Calculated properties

r2SCAN gives orthorhombic SrAg<sub>10</sub>Ga<sub>2</sub> (Fmmm) a mean atoms-in-molecules (AIM) basin volume for Sr of 19.0 Å³, a mean atoms-in-molecules (AIM) basin volume for Ag of 19.3 Å³ and a mean atoms-in-molecules (AIM) basin volume for Ga of 16.2 Å³. r2SCAN predicts that La2YSnC (P4/mmm) has a mean atoms-in-molecules (AIM) basin volume for La of 24.4 Å³, a mean atoms-in-molecules (AIM) basin volume for Y of 18.7 Å³, a mean atoms-in-molecules (AIM) basin volume for Sn of 48.2 Å³ and a mean atoms-in-molecules (AIM) basin volume for C of 18.8 Å³. r2SCAN gives CaYPt (Pnma) a mean atoms-in-molecules (AIM) basin volume for Ca of 15.6 Å³, a mean atoms-in-molecules (AIM) basin volume for Y of 18.4 Å³ and a mean atoms-in-molecules (AIM) basin volume for Pt of 44.2 Å³. r2SCAN+rVV10 gives monoclinic TlIn<sub>5</sub>S<sub>6</sub> (P2<sub>1</sub>/m) a mean atoms-in-molecules (AIM) basin volume for Tl of 28.7 Å³, a mean atoms-in-molecules (AIM) basin volume for In of 20.6 Å³ and a mean atoms-in-molecules (AIM) basin volume for S of 28.2 Å³.